1. Ru$_4$CaCsSb$_4$ (No. 123): the learned potential PET-MAD, at its own relaxed structure and not DFT's MLIP-relaxed volume 25.10 Å³/atom, MLIP formation energy (MLIP-relaxed structures) -0.336 eV atom⁻¹, formation energy with respect to competing phases, with relaxations and energies from the same ML interatomic potential 100 meV atom⁻¹